Calculated properties

r²SCAN predicts that the (021) surface of ZrRhZn [Cmcm] has a work function φ of 3.39 eV.
r2SCAN+rVV10 predicts that a (312)-oriented surface of CuAsTe [Pnma] has a work function φ of 5.14 eV.